With DD-RSH-CAM, we obtain for a sodium-for-zirconium substitution (NaZr) in hafnium zirconate [No. 65] a highest stable charge of 1 e and a lowest stable charge of -3 e. With ωB97M-V//ωB97X-D3(BJ), we obtain for the gas-phase dissociative ionization e⁻ + Pt(MeCp) → Pt⁺ + MeCp + 2 e⁻ (remark: not checked against measurements; far from the other functionals) a thermochemical threshold energy at 0 K of 11.00 eV. Calculations on a vacancy of Se beside a vacancy of Se across the layer in free-standing monolayer SnSe (puckered) with r2SCAN+rVV10+SOC (remark: one charge is never the lowest in HSE06 (negative U); such values missed their lab check) yield a transition level above valence band (+1/0) of 0.20 eV, a transition level below conduction band (+1/0) of 1.10 eV and a transition level relative to the vacuum level (+1/0) of -4.44 eV. Calculations on the reaction Zr* + 4 F* + SiCl4(g) → Zr vacancy + ZrF3Cl(g) + SiFCl3(g) at a top Zr atom (originally bonded to 6 F) on non-crystalline ZrF$_4$ (A = 1.39 nm² per surface cell) with HSE06-D3(BJ)//r2SCAN+rVV10 (remark: r2SCAN+rVV10 missed its lab check on which materials etch; one site of one small amorphous model) yield an overall reaction energy per atom removed of 2.44 eV. With r2SCAN meta-GGA, we obtain for N at the symmetric Σ7 [$\bar{1}$11] tilt grain boundary on the (321) plane in bcc Mo (one solute per 0.93 nm² of boundary area) (remark: only its sign was checked against measurements) a Rice-Wang change in the work of separation per solute atom (negative if embrittling) (solute left where the cleavage finds it) of -0.44 eV and a change in the work of separation per area (solute left where the cleavage finds it) of -0.08 J/m². With r2SCAN ΔSCF on HSE06 geometries, we obtain for the mean line of the regular Si atoms inside the amorphous SiO2 on the channel's lower face in a stack of film of HfO$_2$ on nitrided-SiO$_2$/Si(001) (remark: one small model of the interface; the frozen core made Si's shifts 12% too large in test molecules; includes this model's interface dipole) a core-level Si 2p binding-energy shift (relative to the mean line inside the Si) of 3.86 eV. With transition-state theory on HSE06-D3(BJ)//r2SCAN+rVV10, we obtain for the reaction O-H* + HfCp(OMe)3 → O-Hf(C5H5)(OMe)2* + MeOH (HfCp(OMe)3 = (cyclopentadienyl)trimethoxohafnium) on methylated a-SiO$_2$ slab modeling SiOCH, bearing 2.8 Si-CH$_3$ groups and 1.4 OH groups per nm² (1.45 nm² slab cell, gas phase at 10 Pa) (remark: r2SCAN+rVV10 missed its lab check on sticking probabilities; one patch of a glass that a learned potential made; the slab may have a lower form) a log10 of the net rate per site in s⁻¹, ignoring competing reactions (150 °C) of 4.1, a log10 of the net rate per site in s⁻¹, ignoring competing reactions (250 °C) of 3.4, a log10 of the net rate per site in s⁻¹, ignoring competing reactions (350 °C) of 2.2 and a log10 of the net rate per site in s⁻¹, ignoring competing reactions (450 °C) of 1.3. Calculations on Cu on the B site in boron nitride (BN) [No. 216] (net charge -2 e) with r2SCAN meta-GGA yield a displacement of Cu from the lattice site of 0.00 Å. Calculations on GaN with dual cation substitution by Sr (8.33%) and Zr (8.33%) in the layered-hexagonal (h-BN-type) phase, layers held planar (stress-free, Ga$_{40}$Sr$_4$Zr$_4$N$_{48}$ SQS supercell, one configuration) with r2SCAN+rVV10 (remark: not checked against measurements) yield a lattice constant a of 3.418 Å and a lattice constant c of 4.755 Å. With ωB97M-V//ωB97X-D3(BJ), we obtain for an intermediate of the gas-phase ligand exchange IrCl(CO)3 + AlH(CH3)2 → IrH(CO)3 + Al(CH3)2Cl (singlet, with both the old and the new bonds, off the path) (remark: not checked against measurements) an enthalpy at 298 K relative to the separated reactants of -170.0 kJ/mol. Calculations on H2 adsorbed on a full inhibitor layer of butylphosphonic acid (bound by BuPO3H2 + OH* → PC4H10O3* + H2O; 4.5 per nm²) on hydroxylated ZrO$_2$($\bar{1}$11) in the monoclinic phase, with 4.5 bridging OH/nm² (slab cell with a surface area of 1.33 nm²) with optB88-vdW//r2SCAN+rVV10 (remark: r2SCAN+rVV10 missed its lab check on layers' densities and losses; the reference surface relaxed to a lower form) yield a molecular adsorption energy (negative if bound) of -0.10 eV. Calculations on the intermediate in the aqueous cleavage of the Si-C bond of SiF3-CH3 (a cluster model of a low-k organosilicate) by HF2⁻ (no further explicit waters, etchant at 1 mol/L, associative path; at this point: adduct) with ωB97M-V/SMD//B3LYP-D4 yield a Si-C Wiberg bond order (bond to the leaving group) of 0.78, an intrinsic atomic orbital charge on the central Si of 1.96 e and an intrinsic atomic orbital charge on the leaving C of -0.95 e.